First-principles data

r2SCAN+rVV10 gives Al2SiTe (Pna21) a shear modulus of 32 GPa and a Young's modulus of 81 GPa.
r2SCAN gives Ta4InC2 (Cmcm) a shear modulus of 87 GPa and a Young's modulus of 230 GPa.
r2SCAN+rVV10 predicts that Ti4CrBi2 (I4/mcm) has a shear modulus of 52 GPa and a Young's modulus of 128 GPa.
r2SCAN predicts that strontium disulfide (I4/mcm) has a shear modulus of 31 GPa and a Young's modulus of 78 GPa.
r2SCAN+rVV10 predicts that Na2Bi4O7 (C2/c) has a shear modulus of 12 GPa and a Young's modulus of 30 GPa.
r2SCAN gives tau-Nb2Co21B6 a shear modulus of 108 GPa and a Young's modulus of 282 GPa.
r2SCAN+rVV10 predicts that HgCd2SeS2 (Cmc2_1) has a shear modulus of 14 GPa and a Young's modulus of 40 GPa.
r2SCAN gives V6PdGa (Pm-3) a shear modulus of 84 GPa and a Young's modulus of 215 GPa.
r2SCAN gives CuZn2GaS4 (I-42m) a shear modulus of 37 GPa and a Young's modulus of 97 GPa.
r2SCAN+rVV10 predicts that AuGeTe (Pmn2_1) has a shear modulus of 15 GPa and a Young's modulus of 40 GPa.
r2SCAN predicts that Ti3Cu4Ga4 (Immm) has a shear modulus of 78 GPa and a Young's modulus of 196 GPa.
r2SCAN+rVV10 gives TlScMo2O8 (P-3m1) a shear modulus of 20 GPa and a Young's modulus of 51 GPa.
r2SCAN predicts that CaTb2S4 (I-42d) has a shear modulus of 40 GPa and a Young's modulus of 102 GPa.
r2SCAN+rVV10 predicts that BiCuW2O8 (P-1) has a shear modulus of 46 GPa and a Young's modulus of 119 GPa.
r2SCAN+U gives ZrVO3 (R3c) a shear modulus of 70 GPa and a Young's modulus of 185 GPa.
PBEsol predicts that Sc4NiPt2 (I4/mmm) has a shear modulus of 42 GPa and a Young's modulus of 112 GPa.